Ti5Pd (P4/mmm) was studied in PET-OMAD-S (machine-learned potential) (remark: doubtful: it relaxed to a cell whose proportions differ from the given one's by over 8%; without LO-TO splitting), where its maximum zone-center phonon frequency (no LO-TO splitting) equals 277 cm⁻¹.
MnFe2Pt3 (P4/mmm) was studied in HSE06 (remark: not the ground state; doubtful: the result may have an error that comes from the set-up or the analysis), where its lowest optical phonon frequency at Γ (imaginary shown as negative) equals -438.1 cm⁻¹.
Within GFN1-xTB (tight binding), GaAl3As2PSb (Pm) (-0.5% biaxial strain in the (001) plane) is found to have an energy difference ΔE with respect to the unstrained lattice of 0.458 meV per atom and a mean in-plane normal stress in the tension-positive convention of -0.652 GPa.
Within PBEsol, SrPdCl4 (strontium palladium chloride) (I4/mcm) is found to have an average electron effective mass of 0.67 m0.
LaTi2Zn4 intermetallic (I4/mmm) was studied in SOGGA, where its near-Fermi-level density of states (DOS, window half-width ≈ 0.2 eV) equals 0.651 states/eV per atom.
As1 N3 Zn2 (Cmc21) was studied in PBEsol, where its hole effective mass (harmonic mean over directions) equals 0.916 m0, its shear modulus (VRH average) equals 84.52 GPa, its isotropic Young's modulus in the Voigt–Reuss–Hill (VRH) scheme equals 216.8 GPa, its largest normal-mode wavenumber at the simulation cell's Brillouin-zone center equals 790.1 cm⁻¹, its Hill-averaged Poisson ratio equals 0.282 and its polycrystalline longitudinal sound velocity equals 6.817 km/s.
Within r2SCAN, Ge1 Si1 Sr1 Zn2 (I4mm) is found to have a near-Fermi-level density of states (DOS, window half-width ≈ 0.2 eV) of 0.167 states/eV per atom, a polarization-averaged intraband plasma energy of 3.848 eV, an intraband plasma frequency ωp (E ∥ ab) of 4.195 eV, a Drude plasma frequency for light polarized along c of 3.040 eV, a directionally averaged resistivity–mean free path product of 29.02 10⁻¹⁶ Ω m² and a basal-plane resistivity scaling figure of merit (ρ0λ) of 25.34 10⁻¹⁶ Ω m².
Within r2SCAN+D4, Be2HgZnTe4 (P3m1) is found to have a computed lowest direct bandgap of 1.120 eV.
Within vdW-DF-cx, Mg4IrPtAl2 intermetallic (P-6m2) (remark: doubtful: it includes the strain energy of another functional's geometry) is found to have an E_form of -0.6 eV/atom.
Mg4RhNi intermetallic (P4/mmm) was studied in PBEsol (remark: without LO-TO splitting), where its maximum zone-center phonon frequency (no LO-TO splitting) equals 320 cm⁻¹.
Within r2SCAN, SrBi2TiO6 (strontium bismuth titanium oxide) (R3) (at 4 GPa) is found to have a computed lowest direct bandgap of 3.275 eV.
Within PBEsol, Br1 Cl2 Rb1 (R-3m) is found to have a compression modulus of 13 GPa.